DFT results

compound	space group	case	theory	result
ordered Mg0.6Zn0.4O	Cmcm	-	r2SCAN	magnetic moment per atom 0.00 μB per atom
NaMn3O6	Cmcm	-	r2SCAN+U+rVV10	density 3.87 g/cm3; energy above the convex hull of competing phases 36 meV/atom
Nb2Zn2Te5	P6_3/mmc	-	r2SCAN+rVV10	density 6.43 g/cm3; energy above the convex hull of competing phases 234 meV/atom; crystal binding energy relative to isolated atoms 3.58 eV per atom; electronic density of states at the Fermi level N(EF) 0.36 per eV per atom
tungsten hemicarbide	Pbcn	-	r2SCAN	mean atomic volume 12.4 Å^3/atom
Sn3SiO5	P2/c	-	r2SCAN+rVV10	mean atomic volume 15.4 Å^3/atom
RbOs(BO3)2	R-3	-	r2SCAN	density 4.93 g/cm3; energy above the convex hull of competing phases 65 meV/atom; crystal binding energy relative to isolated atoms 5.82 eV per atom
Tl5Te2I	I4/mcm	(101) facet	r2SCAN+rVV10	γ_surf 0.33 J/m2
GaInSe	Cmcm	-	r2SCAN+rVV10	E_f -0.31 eV per atom